DFT results

compound & symmetry & case & theory & remark & result & experiment \\
\hline
L12 MnNi3 & - & - & EV93 & - & electronic DOS in a window of about ±0.4 eV centered on the Fermi energy 0.959 states/eV per atom; electron spin polarization in an energy window around EF 4.63 %; largest on-site spin moment 3.268 Bohr magnetons & ordered moment = 3.2 μB (for Mn, ordered alloy) \\
Sr2Ti2AsSbOF2 & #107 & nitrogen-for-oxygen substitution (NO), 1/4 substitution & HSEsol & doubtful: the cell isn't fully relaxed & electronic DOS in a window of about ±0.4 eV centered on the Fermi energy 0.236 states/eV per atom & - \\
(001)-oriented MnAl2Ge surface & #63 & 3.9 Å thick film & DFT-PBEsol & - & vacuum work function 3.80 eV & - \\
La6Ru2Zn & C2/m & (010) surface, 5.2 Å film & DFT-HSE06 & - & theoretical energy band gap 0.00 eV & - \\
(100)-oriented Np2Pt2In surface & #127 & 7.6 Å thick film & DFT (LDA) & not the ground state & electronic DOS in a window of about ±0.2 eV centered on the Fermi energy 3.590 states/eV per atom; electron spin polarization in an energy window around EF 82.51 %; largest on-site spin moment 3.672 Bohr magnetons & - \\
TiWMo2Si8 & #123 & - & DFT-r2SCAN & - & lattice parameter along the a axis 3.197 Å; lattice constant c 15.87 Å & - \\
Rh3Co5 & #119 & - & DFT-r2SCAN & - & volume per atom 12.3 Å³/atom & - \\
orthorhombic potassium niobate & - & molybdenum-for-niobium substitution (MoNb), 1/6 substitution & DFT-HSE06 & doubtful: it includes the strain energy of another functional's geometry & energy of substitution 3.89 eV & - \\
CaGe2 (calcium digermanide) & #164 & strontium-for-calcium substitution (SrCa) (7-fold site), 1/12 substitution & DFT-r2SCAN & - & electronic DOS in a window of about ±0.4 eV centered on the Fermi energy 0.201 states/eV per atom & - \\
V6GeSb & #200 & phosphorus-for-antimony substitution (P_Sb), 1/4 substitution & DFT (LDA) & doubtful: it includes the strain energy of another functional's geometry & energy of substitution -1.97 eV & - \\
Mo2SSe2Te & #8 & arsenic-for-tellurium substitution (AsTe) (site 2 of 2), 1/4 substitution & HSE06+D3(BJ) & - & theoretical E_gap (HOMO-LUMO) 0.000 eV & - \\
Fe2Pt & #227 & iridium-for-platinum substitution (IrPt), 1/8 substitution & rMS-RPBEl & doubtful: it includes the strain energy of another functional's geometry & energy of substitution 0.68 eV & - \\
orthorhombic La2CoO4 & - & neutral cobalt vacancy (VCo), supercell size: 28 atoms & DFT-r2SCAN & - & average outward breathing displacement of the defect's nearest neighbours 0.093 Å; maximum host-atom displacement Δr_max 0.154 Å & - \\
NbRhPt3 & Cmcm & (001) surface, 5.8 Å film & DFT-HSE06 & - & electronic DOS in a window of about ±0.2 eV centered on the Fermi energy 0.431 states/eV per atom & - \\
V9Mo2 & #12 & zirconium-for-vanadium substitution (Zr_V) (site 3 of 5), dopant: Zr, 5.56% & DFT-r2SCAN & - & lattice parameter along the a axis 12.42 Å; b-axis length 4.369 Å; lattice constant c 6.525 Å; average distance from the impurity site to the 14 nearest atoms 2.869 Å; relative variation of the volume per atom 2.909 % & - \\
(100)-oriented Ag2CdSiS4 surface & #121 & 13.8 Å thick film & DFT-HSE06 & - & E_vac − E_CBM 4.94 eV & - \\
Pt3TeS4Se & #146 & 2D sheet, layer count 1 & r2SCAN+rVV10 & - & cleavage energy 0.40 J m⁻² & - \\
(010)-oriented Al2PN surface & #8 & 10.4 Å thick film & DFT-r2SCAN & - & mean nearest-neighbour (NN) spacing 1.974 Å; distance between the top and bottom atomic planes of the slab 9.781 Å; shortest interatomic distance d_min 1.789 Å & - \\
Sn2GeS3Se3 & #156 & neutral interstitial tin (Sn_i), 36-site supercell, all Δμ = 0 relative to the elemental phases & r2SCAN+D3(BJ) & doubtful & defect formation enthalpy ΔHf -0.15 eV & - \\
(001)-oriented Hf2NiC surface & #63 & 10.1 Å thick film & DFT-HSE06 & - & electronic DOS in a window of about ±0.2 eV centered on the Fermi energy 0.299 states/eV per atom & - \\
(110)-oriented Sn4BiTe5 surface & #87 & 21.1 Å thick film & DFT-r2SCAN & - & mean nearest-neighbour (NN) spacing 3.043 Å; distance between the top and bottom atomic planes of the slab 19.71 Å; shortest interatomic distance d_min 2.936 Å & - \\
Ca6Sc2N2Bi3Sb & #5 & - & DFT-r2SCAN & - & volume per atom 25.0 Å³/atom & - \\
InGa4AlAs6 & #143 & - & PET-MAD-S 1.6 (machine-learned potential) & - & ΔHf -0.44 eV atom⁻¹ & - \\
(10-10)-oriented MgAu2AgAl2 surface & #164 & 3.9 Å thick film & DFT-r2SCAN & - & mean nearest-neighbour (NN) spacing 2.592 Å; distance between the top and bottom atomic planes of the slab 2.730 Å; shortest interatomic distance d_min 2.524 Å & - \\